Simulation summary

DFT-PBEsol run on PdNi2Zn3, (110) film, about 8 Å thick, with Cu for the outermost Ni finished: average nearest-neighbor distance = 2.486 angstrom, z_max − z_min of the atomic positions = 6.032 angstrom, nearest-neighbour distance from a substitution site to the rest of the slab = 2.443 angstrom
DFT-r2SCAN run on divanadium trioxide (V2O3) [C2/m], (100)-oriented surface, 5.0 Å film finished: average nearest-neighbor distance = 1.897 angstrom, slab thickness between the outermost nuclei = 4.493 angstrom, shortest nearest-neighbor distance = 1.746 angstrom
DFT-r2SCAN run on NbRhAl2 [P4/mmm], (110) surface, 10.4 Å film finished: average nearest-neighbor distance = 2.594 angstrom, slab thickness between the outermost nuclei = 8.390 angstrom, shortest nearest-neighbor distance = 2.509 angstrom
DFT-r2SCAN run on (100) PdSbSr surface [I4_1md], 9.0 Å film finished: average nearest-neighbor distance = 2.806 angstrom, slab thickness between the outermost nuclei = 7.077 angstrom, shortest nearest-neighbor distance = 2.560 angstrom
DFT-r2SCAN run on ScAgZn2 [Fm-3m], (110) surface, 13.5 Å film finished: average nearest-neighbor distance = 2.728 angstrom, slab thickness between the outermost nuclei = 11.59 angstrom, shortest nearest-neighbor distance = 2.674 angstrom
DFT-r2SCAN run on (11-20) Al4CoCu2 surface [R-3m], 4.1 Å film finished: average nearest-neighbor distance = 2.488 angstrom, slab thickness between the outermost nuclei = 2.846 angstrom, shortest nearest-neighbor distance = 2.277 angstrom
DFT-r2SCAN run on Mg8Pd2Sn3 [Cmmm], (100) surface, 8.7 Å film finished: average nearest-neighbor distance = 2.779 angstrom, slab thickness between the outermost nuclei = 8.090 angstrom, shortest nearest-neighbor distance = 2.680 angstrom
DFT-PBEsol run on AgCu3Pd2, film with its surfaces parallel to the (101) planes, about 8 Å thick ({310} on the underlying cubic axes), with Au for the outermost Cu finished: average nearest-neighbor distance = 2.565 angstrom, z_max − z_min of the atomic positions = 7.946 angstrom, nearest-neighbour distance from a substitution site to the rest of the slab = 2.686 angstrom
DFT-r2SCAN run on (11-20) Au3Sb2 surface [R-3m], 5.9 Å film finished: average nearest-neighbor distance = 2.724 angstrom, slab thickness between the outermost nuclei = 3.906 angstrom, shortest nearest-neighbor distance = 2.692 angstrom
DFT-HSE06 run on (110) O4PbZr surface [I4_1/a], 5.5 Å film finished: average nearest-neighbor distance = 2.025 angstrom, slab thickness between the outermost nuclei = 4.795 angstrom, shortest nearest-neighbor distance = 1.916 angstrom
DFT-PBEsol run on (100) CoFeSn4 surface [I422], 12.6 Å film finished: average nearest-neighbor distance = 2.608 angstrom, slab thickness between the outermost nuclei = 11.77 angstrom, shortest nearest-neighbor distance = 2.549 angstrom
DFT-HSE06 run on stannous sulfide (SnS) [I4/m], (100)-oriented surface, 16.6 Å film finished: average nearest-neighbor distance = 2.573 angstrom, slab thickness between the outermost nuclei = 14.46 angstrom, shortest nearest-neighbor distance = 2.566 angstrom
DFT-r2SCAN run on (110) Co3Mn4Ni surface [P4/mmm], 10.0 Å film finished: average nearest-neighbor distance = 2.454 angstrom, slab thickness between the outermost nuclei = 8.282 angstrom, shortest nearest-neighbor distance = 2.413 angstrom
DFT-HSE06 run on copper(II) niobate (CuNb2O6) [P-1], (100)-oriented surface, 7.3 Å film (remark: not the ground state) finished: average nearest-neighbor distance = 1.841 angstrom, slab thickness between the outermost nuclei = 5.858 angstrom, shortest nearest-neighbor distance = 1.773 angstrom
DFT-HSE06 run on (100) CaHfO8V2 surface [I-4m2], 10.5 Å film finished: average nearest-neighbor distance = 1.781 angstrom, slab thickness between the outermost nuclei = 9.600 angstrom, shortest nearest-neighbor distance = 1.618 angstrom
DFT-PBEsol run on FeB [Pnma], (001) surface, 4.0 Å film finished: average nearest-neighbor distance = 1.862 angstrom, slab thickness between the outermost nuclei = 2.856 angstrom, shortest nearest-neighbor distance = 1.678 angstrom